## CsCaCdI5 (C2/c, #15)
r²SCAN+rVV10 results
principal EFG component V_zz at the Cs site: 5.53 ×10²¹ V/m²
η_Q(Cs): 0.19
absolute value of the nuclear quadrupole coupling constant of cesium: 0.458 MHz
highest Cs NQR frequency: 0.098 MHz
principal EFG component V_zz at the Ca site: -2.19 ×10²¹ V/m²
η_Q(Ca): 0.32